[PBEsol on rescaled r²SCAN geometries] CoSi2 (space group Fm-3m), cleavage through a sheet of interstitial O in the (111) plane, fluorite-type structure, 2.05 O per nm² or 1 per 4 primitive cells of the plane, neutral cell, cut between atomic planes 1.53 Å apart, with Si outermost on both sides (remark: not checked against measurements): change in relaxed work of separation per O atom (bulk-to-surface segregation energy, negative if embrittling) = -1.50 eV, change in relaxed work of separation ΔW_sep/W_sep,0 relative to the pure crystal = -14.3 %, ideal work of separation to form two relaxed surfaces = 2.93 J/m^2